With DD-r2SCAN, we obtain for the complex formed by substitutional strontium on the hafnium site and substitutional tungsten on the hafnium site in baddeleyite-type hafnium oxide (global-minimum configuration found for each charge state) (remark: the supercell may bias an open shell's anisotropy; not checked against measurements) a strain derivative of the defect formation energy, dE_f/dε, for biaxial tension in the (001) plane, q = -2, EF at the VBM of -262 meV/% and a dE_f/dε (uniaxial stress ∥ [100], tensile ε > 0, q = -2, EF = E_VBM) of -165 meV/%.